When the (11-20) surface of HgZnS2 (R3m) (4.0 Å film) is calculated with HSE06, the E_vac − E_CBM is 3.61 eV. We ran HISS on the (0001) surface of NiGeO3 (R-3) (9.1 Å film) and found that its E_vac − E_CBM is 1.63 eV. When the CaHgO2 (11-20) surface (P63/mmc) (7.1 Å film) is calculated with r²SCAN+D3(BJ)-ATM, the E_vac − E_CBM is 2.29 eV. We ran LDA on a (010) slab of Cs2HOCl (about 9 Å thick (on the ordered crystal's own axes), with Tl for the outermost Cs) and found that its E_vac − E_CBM is 1.42 eV. When the Ag2SnTiS4 (010) surface (Pmn21) (13.1 Å film) is calculated with HISS, the E_vac − E_CBM is 4.08 eV. We ran r²SCAN+rVV10 on the germanium dioxide (100) surface (Pnma) (9.7 Å film) and found that its E_vac − E_CBM is 3.95 eV. We ran rev-vdW-DF2 on the SnSe3 (100) surface (P21/m) (11.2 Å film) and found that its E_vac − E_CBM is 4.62 eV. We ran rev-vdW-DF2 on a free-standing 2D crystal of BiSbTe3 (R3m) (2 layers) (remark: doubtful) and found that its E_vac − E_CBM is 4.58 eV.